Formula	Space group	Case	Theory	Remark	Result	measured
Ni1 Rh2 Zn3	P-3m1	-	r2SCAN	-	N(E) within ~0.4 eV of EF 0.470 states/eV per atom	-
Te4 Zr5	I4/m	In substituting for Zr (In_{Zr}) (12-fold site), site fraction 1/15	PBEsol	-	energy of substitution 0.75 eV	-
Hg1 Sb2	-	thin (110)-oriented layer, ca. 10 Å thick	TM	doubtful	N(E) within ~0.2 eV of EF 0.466 states/eV per atom	-
Ge2 Mg1 O8 Zn3	R-3m	-	PBEsol	-	mean high-frequency relative permittivity 4.300; mean long-wavelength refractive index 2.074	-
4H-silicon carbide	-	-	TM	-	computed maximum gap around the Fermi energy 2.157 eV; computed ε(lowest unoccupied) − ε(highest occupied) 2.157 eV	band gap = 3.26 eV (4H, 300 K)
Dy1 Ni2 Si2	I4/mmm	-	HSE06	-	N(E) within ~0.2 eV of EF 0.421 states/eV per atom; spin polarization near EF -8.63 %; maximum local spin moment 5.060 μB	-
C1 Ge1 Si1	P1	neutral antisite Si on the Ge sublattice (Si_{Ge}) (site 4 of 4), supercell of 48 atoms	PBEsol	-	N(E) within ~0.4 eV of EF 0.155 states/eV per atom	-
orthorhombic Ba2SiO4	Pnma	Na substituting for Ba (20-fold site), 1 in 8	BEEF-vdW	-	energy of substitution 4.55 eV	-